DFT results

[RPBE ΔSCF on r2SCAN+rVV10 geometries] bare C54-TiSi2(001), surface Ti atom (bonded to 7 Si, and to S of the adsorbate; 0.1 Å below the adsorbate-free surface's top heavy atom) beside adsorbed atomic S, coverage 0.64 per nm² (remark: its lab check passed, but had no case like this; the thin slab distorts; the surface is metastable, as it has a lower form): Ti 2p3/2 CLS relative to the substrate component = 0.47 eV
[PBEsol ΔSCF on r2SCAN+rVV10 geometries] clean anatase TiO2(101) surface, surface Ti atom (bonded to 5 O, and to N of the adsorbate; 0.7 Å below the adsorbate-free surface's top heavy atom) beside the adsorbed product of the step Hf(NMe2)3* → Hf(NMe2)2* + NMe2* (earlier: Hf(NMe2)4 dissociates at its bond to NMe2), at a coverage of 0.86/nm² (remark: its lab check passed, but had no case like this; the product may have lower forms; less sure, as electrons probably drifted into a level that the hole pulls down; less sure for a transition metal in a compound): Ti 2p3/2 CLS relative to the substrate component = -0.46 eV
[r2SCAN ΔSCF on r2SCAN+rVV10 geometries] clean (100)-oriented TiN surface, surface Ti atom (bonded to 5 N, and to Cl of the adsorbate; 0.1 Å below the adsorbate-free surface's top heavy atom; one of 3 alike) beside reacted PCl3 (split into Cl2P (on Ti) and Cl (on Ti)), at a coverage of 0.86/nm² (remark: its lab check passed, but had no case like this; other products may be lower): Ti 2p3/2 CLS relative to the substrate component = 0.22 eV, Ti 2p3/2 CLS in the initial-state approximation, relative to the substrate peak = 0.32 eV, final-state (screening) contribution to the Ti 2p3/2 binding energy shift from the substrate line = -0.10 eV
[r2SCAN ΔSCF on r2SCAN+rVV10 geometries] amorphous HfO2 bearing 6.7 OH groups per square nanometer, Ti atom (bonded to 4 F, and to 2 O of the surface) of intact adsorbed TiF4, at a coverage of 0.84/nm² (remark: not checked against measurements; one small patch, and a learned potential made the glass; partly dissociated, with a bond stretched by over 18%; a bond of the surface opens; less sure, as electrons probably drifted into a level that the hole pulls down; less sure for a transition metal in a compound): shift in Ti 2p3/2 core ionisation energy relative to titanium attached to 4 F in TiF4 gas = -3.56 eV, final-state effect on the Ti 2p3/2 core-electron binding energy shift from Ti bonded to 4 F in gaseous TiF4 = -2.46 eV